## ordered Sn0.5Ge0.25Si0.25 (P3m1, trigonal)
DFT (PBEsol) results
DOS near E_F (about ±0.4 eV): 0.152 states/eV per atom

## wurtzite ZnS (P63mc), (10-10) surface, 6.7 Å film
PBE0@PBE results
computed VBM–CBM gap: 4.21 eV
experimental value: bulk ZnS (2H, P63mc): band gap = 3.91 eV (2 K, gap at Gamma)

## Th2S3-type Ti2O3 (Pnma), (100) surface, 7.9 Å film
LAK results
remark: doubtful: it includes the strain energy of another functional's geometry
surface energy γ: 1.92 J m⁻²

## Bi2Sb4Te9 (C2/m, monoclinic), 2D form, 2 monolayers
PBEsol+D3 results
harmonic mean of the directional hole effective masses: 0.267 m0

## ZnSiN2 (R-3m), (11-20) surface, 5.7 Å film
PBE+D3(BJ) results
ionization energy: 5.42 eV

## Ni2PI (Cm, monoclinic)
DFT-LDA results
DOS near E_F (about ±0.2 eV): 0.670 states/eV per atom
Fermi velocity averaged over the Fermi surface: 3.613 10⁵ m/s

## L12 Ag3In, neutral vacancy on the In sublattice, 32-site supercell
PBE+D4 results
remark: doubtful
DOS near E_F (about ±0.4 eV): 0.300 states/eV per atom

## ordered ZnSe0.5Te0.5 (P3m1, trigonal), (11-20) facet, 4.1 Å thin film
HSE06@PBE results
ionization energy: 6.37 eV

## InSiGeNbO8 (I-4m2, tetragonal)
SevenNet-l3i5+D3(BJ) (machine-learned potential) results
Debye temperature (elastic): 552.9 K

## GeSiCSn (P3m1, trigonal)
DFT (PBE) results
DOS near E_F (about ±0.2 eV): 0.066 states/eV per atom

## α-quartz SiO2 (P3121)
HSE06@PBE results
computed max. energy gap near E_F: 7.705 eV
computed E_LUMO − E_HOMO: 7.705 eV
experimental value: band gap = 8.9 eV (hexagonal, direct)

## monoclinic ZrO2 (P21/c), (001) surface, 10.6 Å film
DFT (PBE) results
ionization energy: 7.11 eV